aqueous silicon–hydrogen bond oxidation in the Si(SiH3)(OH)2–H cluster model of Si with peracetic acid as the oxidizing agent (stepwise oxidation mechanism, 3 additional explicit waters, etchant concentration 1 mol/L) was studied in ωB97M-V/SMD//B3LYP-D4 (remark: this method missed its lab check), where its ΔG of the reactant complex vs. separated reactants (25 °C) equals 13.3 kJ/mol, its Gibbs free energy of the first transition state (Si-O bond formation and 3 H transfers) relative to the separated reactants at 25 °C equals 70.4 kJ/mol, its free-energy difference at 25 °C (first intermediate, an adduct, minus separated reactants) equals 55.4 kJ/mol, its G_rel of intermediate 2 (adduct, 25 °C, reference: reactants at infinite separation) equals 37.4 kJ/mol, its Gibbs energy of the third transition state relative to the separated reactants (H-O forms, Si-H breaks, O-O breaks and 3 H transfers, 25 °C) equals 103.1 kJ/mol and its G_rel of the product complex (25 °C, reference: infinitely separated reactants) equals -438.4 kJ/mol.

Within ωB97M-V/SMD//B3LYP-D4, the aqueous cleavage of the Si-Si bond of Si(SiH3)2(OH)-SiH3 (a cluster model of silicon) by water (no further explicit waters, etchant at 1 mol/L, direct path with no adduct) (remark: this method missed its lab check; a structure keeps a stray imaginary mode) is found to have a ΔG of the reactant complex vs. separated reactants (25 °C) of 7.8 kJ/mol.

the breaking of the Ge-O bond in a cluster model of GeO2, GeCl(OH)2-OGeH3, on reaction with H3PO4 in the aqueous phase (3 additional explicit water molecules, 1 M etchant, associative mechanism) was studied in PBE0-D3(BJ)/SMD//B3LYP-D4 (remark: this method missed its lab check), where its ΔG of the reactant complex vs. separated reactants (25 °C) equals 6.8 kJ/mol, its Gibbs energy of activation Δ‡G for TS1 measured from the isolated reactants (formation of the Ge-O bond, 25 °C) equals 22.3 kJ/mol, its free-energy difference at 25 °C (first intermediate, an adduct, minus separated reactants) equals 5.7 kJ/mol, its ΔG of TS2 vs. separated reactants (H transfer, 25 °C) equals 18.0 kJ/mol, its G_rel of intermediate 2 (adduct, 25 °C, reference: reactants at infinite separation) equals 18.2 kJ/mol and its G_rel of the product complex (25 °C, reference: infinitely separated reactants) equals 30.5 kJ/mol.

Within r2SCAN-D4/SMD//B3LYP-D4, the aqueous cleavage of the Si-N bond of SiF3-N(SiH3)2 (a cluster model of silicon nitride) by H2F3⁻ (3 further explicit waters, etchant at 1 mol/L, associative path) (remark: this method missed its lab check) is found to have a ΔG of the reactant complex vs. separated reactants (25 °C) of 26.0 kJ/mol, a Gibbs energy of activation Δ‡G for TS1 measured from the isolated reactants (formation of the Si-F bond, 25 °C) of 27.8 kJ/mol, a free-energy difference at 25 °C (first intermediate, an adduct, minus separated reactants) of -21.8 kJ/mol, a ΔG(TS2, Si–F formation + H transfer) vs. separated reactants at 25 °C of 1.1 kJ/mol, a G_rel of intermediate 2 (adduct, 25 °C, reference: reactants at infinite separation) of -19.0 kJ/mol and a Gibbs free energy of TS3 (3 H transfers) relative to the separated reactants at 25 °C of -8.9 kJ/mol.

the aqueous cleavage of the Si-O bond of Si(OSiH3)F2-OSiH3 (a cluster model of SiO2) by water (helped by acetic acid) (3 further explicit waters, etchant at 1 mol/L, associative path) was studied in LC-ωPBE-D3(BJ)/SMD//B3LYP-D4 (remark: this method missed its lab check), where its ΔG of the reactant complex vs. separated reactants (25 °C) equals 28.4 kJ/mol, its Gibbs energy of activation Δ‡G for TS1 measured from the isolated reactants (formation of the Si-O bond, 25 °C) equals 45.8 kJ/mol, its free-energy difference at 25 °C (first intermediate, an adduct, minus separated reactants) equals 23.7 kJ/mol, its G_rel of the 2nd TS (2 H transfers, T = 25 °C, zero at isolated reactants) equals 40.8 kJ/mol, its G_rel of intermediate 2 (adduct, 25 °C, reference: reactants at infinite separation) equals 30.1 kJ/mol and its free energy of the H-transfer transition state TS3 relative to the isolated reactants at 25 °C equals 37.5 kJ/mol.

Within PBE0-D3(BJ)/SMD//B3LYP-D4, the Si–N bond-breaking reaction of Si(OH)3-NH2 (a cluster representing silicon nitride) with HF and acetic acid in water (explicit solvation by 3 extra waters, 1 molar etchant in preassociated form, associative channel) (remark: this method missed its lab check) is found to have a ΔG of the reactant complex vs. separated reactants (25 °C) of -17.2 kJ/mol, a Gibbs energy of activation Δ‡G for TS1 measured from the isolated reactants (formation of the Si-F bond, 25 °C) of 0.4 kJ/mol, a ΔG of the adduct intermediate with respect to the separate reactants at 25 °C of -44.2 kJ/mol, a free energy of the second transition state (Si–N bond breaking) relative to the isolated reactants at 25 °C of -28.1 kJ/mol and a G_rel of the product complex (25 °C, reference: infinitely separated reactants) of -82.8 kJ/mol.

the Si–H bond-breaking reaction of the model silicon cluster Si(SiH3)F2-H with water in the aqueous phase (associative mechanism, in pure water, 3 extra water molecules treated explicitly) was studied in ωB97M-V/C-PCM//B3LYP-D4 (remark: this method missed its lab check), where its ΔG of the reactant complex vs. separated reactants (25 °C) equals 19.1 kJ/mol, its Gibbs free energy of the first transition state (Si-O bond formation and 2 H transfers) relative to the separated reactants at 25 °C equals 57.7 kJ/mol, its ΔG of the adduct intermediate with respect to the separate reactants at 25 °C equals 37.7 kJ/mol, its Gibbs energy change from the separated reactants to transition state 2 (Si–H bond scission accompanied by hydrogen transfer) at 25 °C equals 70.1 kJ/mol and its G_rel of the product complex (25 °C, reference: infinitely separated reactants) equals -84.4 kJ/mol.

Within ωB97M-V/C-PCM//B3LYP-D4, In–N bond cleavage by aqueous HCl in [In(OH)3–NH2]⁻ (a cluster model of InN in alkaline solution) (reactants plus 3 explicit H2O, preformed etchant complex conc. 1 M, incoming group attaches to the metal first) (remark: this method missed its lab check; includes the metal's uptake of water; the metal may hold too few waters) is found to have a ΔG of the reactant complex vs. separated reactants (25 °C) of -136.1 kJ/mol, a Gibbs energy of activation Δ‡G for TS1 measured from the isolated reactants (formation of the In-Cl bond, 25 °C) of -116.2 kJ/mol, a relative free energy of the pre-cleavage intermediate carrying a new non-aqua ligand on the metal (25 °C, sum of isolated reactants set to zero) of -152.8 kJ/mol, a free energy of the second transition state (In–N bond breaking) relative to the isolated reactants at 25 °C of -114.8 kJ/mol and a G_rel of the product complex (25 °C, reference: infinitely separated reactants) of -134.8 kJ/mol.

Within ωB97M-V/SMD//B3LYP-D4, the aqueous cleavage of the Si-O bond of Si(CH3)(OH)2-OSiH3 (a cluster model of a low-k organosilicate) by H2SO4 (3 further explicit waters, etchant at 1 mol/L, its parts already together, associative path) (remark: this method missed its lab check) is found to have a ΔG of the reactant complex vs. separated reactants (25 °C) of 11.4 kJ/mol, a Gibbs free energy of the first transition state (Si-O bond formation and H transfer) relative to the separated reactants at 25 °C of 60.4 kJ/mol, a ΔG of the adduct intermediate with respect to the separate reactants at 25 °C of 56.1 kJ/mol, a Gibbs free energy of TS2 (Si–O bond cleavage with H transfer) relative to the separated reactants at 25 °C of 81.3 kJ/mol and a G_rel of the product complex (25 °C, reference: infinitely separated reactants) of 33.7 kJ/mol.

the aqueous oxidation of the Si-Si bond of SiH3-SiH3 (a cluster model of silicon) by H2O2 with HCl (concerted oxidation pathway, 3 extra explicit waters, 1 mol L⁻¹ pre-associated etchant) was studied in LC-ωPBE-D3(BJ)/SMD//B3LYP-D4 (remark: this method missed its lab check), where its ΔG of the reactant complex vs. separated reactants (25 °C) equals 32.7 kJ/mol, its Gibbs energy of the transition state relative to the separated reactants (2 Si-O bonds form, Si-Si breaks, O-O breaks and H transfer, 25 °C) equals 163.9 kJ/mol and its G_rel of the product complex (25 °C, reference: infinitely separated reactants) equals -469.4 kJ/mol.

the wet-chemical oxidation of the Si-H bond in a SiH(SiH3)2-H cluster representing silicon by aqueous HO2⁻ (no further explicit waters, etchant at 1 mol/L) was studied in PBE0-D3(BJ)/SMD//B3LYP-D4 (remark: this method missed its lab check; with so few waters the separated reactants lie too high, so the etchant seems too reactive), where its ΔG of the reactant complex vs. separated reactants (25 °C) equals 24.4 kJ/mol and its G_rel of the product complex (25 °C, reference: infinitely separated reactants) equals -424.3 kJ/mol.

Within LC-ωPBE-D3(BJ)/SMD//B3LYP-D4, aqueous-phase H2O2 oxidation of the Ge-H bond in the GeH(GeH3)(OH)-H cluster model of Ge (etchant conc. 1 M, single-step oxidation, 3 added explicit H₂O) (remark: this method missed its lab check) is found to have a ΔG of the reactant complex vs. separated reactants (25 °C) of 24.1 kJ/mol, a G_TS − ΣG(isolated reactants) (25 °C, Ge-O and H-O formed, Ge-H and O-O cleaved, 4 H transferred) of 183.9 kJ/mol and a G_rel of the product complex (25 °C, reference: infinitely separated reactants) of -364.4 kJ/mol.

Within LC-ωPBE-D3(BJ)/SMD//B3LYP-D4, In–O bond cleavage in In(OH)2(H2O)-OIn(OH)2(H2O) (a cluster model of In2O3) by HF2⁻ in aqueous solution (explicit solvation by 3 further H2O, 1 mol dm⁻³ etchant, mechanism in which the metal first coordinates the new ligand) (remark: this method missed its lab check; includes the metal's uptake of water; the metal may hold too few waters; forms with a further bridge, which can be much lower, were left out) is found to have a ΔG of the reactant complex vs. separated reactants (25 °C) of -22.0 kJ/mol, a Gibbs energy of activation Δ‡G for TS1 measured from the isolated reactants (formation of the In-F bond, 25 °C) of -14.7 kJ/mol, a free-energy difference at 25 °C (first intermediate, with the bond intact and a non-water entering group attached to the metal, minus separated reactants) of -55.9 kJ/mol, a Gibbs free energy of TS2 (In–F bond formation) relative to the separated reactants at 25 °C of -37.7 kJ/mol, a ΔG of the second intermediate vs. separated reactants (bond intact, new ligand other than H2O on the metal, 25 °C) of -73.6 kJ/mol and a ΔG(TS3, In–O cleavage) vs. separated reactants at 25 °C of -43.9 kJ/mol.

Within PBE0-D3(BJ)/SMD//B3LYP-D4, the hydrolytic cleavage of the Si-C bond in aqueous Si(OSiH3)2(OH)-CH3 (a cluster representing a low-k OSG dielectric) (associative mechanism, in pure water, 3 extra water molecules treated explicitly) (remark: this method missed its lab check) is found to have a ΔG of the reactant complex vs. separated reactants (25 °C) of 12.2 kJ/mol, a Gibbs free energy of the first transition state (Si-O bond formation and 2 H transfers) relative to the separated reactants at 25 °C of 105.6 kJ/mol, a ΔG of the adduct intermediate with respect to the separate reactants at 25 °C of 106.2 kJ/mol, a Gibbs energy of the Si–C cleavage/H-transfer transition state (TS2) at 25 °C measured from the reactants at infinite separation of 199.6 kJ/mol and a G_rel of the product complex (25 °C, reference: infinitely separated reactants) of -65.6 kJ/mol.

Within LC-ωPBE-D3(BJ)/SMD//B3LYP-D4, the aqueous cleavage of the Si-O bond of Si(OH)3-OSiH3 (a cluster model of SiO2) by F⁻ (6 further explicit waters, etchant at 1 mol/L, associative path) (remark: this method missed its lab check) is found to have a ΔG of the reactant complex vs. separated reactants (25 °C) of 4.1 kJ/mol, a Gibbs energy of activation Δ‡G for TS1 measured from the isolated reactants (formation of the Si-F bond, 25 °C) of 40.9 kJ/mol, a ΔG of the adduct intermediate with respect to the separate reactants at 25 °C of 19.9 kJ/mol, a free energy of the second transition state (Si–O bond breaking) relative to the isolated reactants at 25 °C of 66.4 kJ/mol and a G_rel of the product complex (25 °C, reference: infinitely separated reactants) of 22.6 kJ/mol.

Within LC-ωPBE-D3(BJ)/SMD//B3LYP-D4, the aqueous cleavage of the Ga-N bond of Ga(OH)2(H2O)-NHGa(OH)2(H2O) (a cluster model of GaN) by HF (3 further explicit waters, etchant at 1 mol/L, a path on which the metal first binds the new group) (remark: this method missed its lab check; includes the metal's uptake of water; the metal may hold too few waters; forms with a further bridge, which can be much lower, were left out) is found to have a ΔG of the reactant complex vs. separated reactants (25 °C) of -8.7 kJ/mol, a Gibbs free energy of the first transition state (Ga-F bond formation and H transfer) relative to the separated reactants at 25 °C of 13.7 kJ/mol, a relative free energy of the pre-cleavage intermediate carrying a new non-aqua ligand on the metal (25 °C, sum of isolated reactants set to zero) of -22.4 kJ/mol, a free energy of the second transition state (Ga–N bond breaking) relative to the isolated reactants at 25 °C of 29.8 kJ/mol and a G_rel of the product complex (25 °C, reference: infinitely separated reactants) of -38.4 kJ/mol.